Simulation summary

crystal  system  method  remark  number of broken back bonds per cell
GaN(0001), with three F for every four top Ga atoms, after replacing 2.9 N per nm² by 3 F each  1.05 nm² surface cell  r²SCAN+rVV10  a rebuilt layer, which a real surface needn't reach; the polar slab has an unscreened field  1